Calculated properties

MoB2S4 in P-3m1, trigonal was studied in r²SCAN+rVV10, where its formation energy equals -0.69 eV/atom.
Within r²SCAN, GeSiBr in P63/mmc is found to have a formation energy of -0.33 eV/atom.
Ta2Zn3Al14Si in C2/m was studied in r²SCAN, where its formation energy equals -0.03 eV/atom.
ZnGeN2 in Pmc21 was studied in r²SCAN, where its formation energy equals -0.31 eV/atom.
Th2VN3 in Immm was studied in r²SCAN, where its formation energy equals -1.69 eV/atom.
GeSiSe2 in P2_1/m, monoclinic was studied in r²SCAN+rVV10, where its formation energy equals -0.27 eV/atom.
Within HSE06, Cd3Zn17O20 in Pmm2 is found to have a formation energy of -1.44 eV/atom.
Sc3ZrS4 in Pm-3m was studied in r²SCAN, where its formation energy equals -1.97 eV/atom.